PBEsol + non-self-consistent spin-orbit coupling on rescaled r²SCAN geometries run on Al3Ir (P63/mmc, No. 194), isolated [2-1-10] wire in vacuum, 1.35 nm in diameter,, periodic Al30Ir10 cell of 40 atoms, current parallel to the wire, at 300 K (remark: not checked against measurements) finished: ballistic conductance G with a rigid -0.2 eV shift of the Fermi level = 8.71 G₀, ballistic conductance G with a rigid -0.1 eV shift of the Fermi level = 8.21 G₀, ballistic conductance G with a rigid +0.1 eV shift of the Fermi level = 6.93 G₀, ballistic conductance G with a rigid +0.2 eV shift of the Fermi level = 7.37 G₀
RPBE on rescaled r²SCAN geometries run on Ta2N (P-3m1), free-standing 0.62 nm diameter [10-10] nanowire, 12 atoms per repeat, as Ta8N4, 300 K, current along the wire (remark: not checked against measurements; very sensitive to the Fermi level) finished: conductance in the ballistic limit = 1.96 G₀, ballistic conductance per unit cross-sectional area = 0.496 ×10¹⁵ S/m², ballistic conductance per area normalized to the bulk value = 0.727, conductivity ratio σ/σ_bulk assuming equal, constant relaxation times = 0.353, percentage of ballistic conductance carried by majority-spin electrons = 54 %